crystal & symmetry & theory & volume [Å^3/atom] \\
\hline
BeBPS & Pmn21, orthorhombic & DFT-HSE06 & 12.9 \\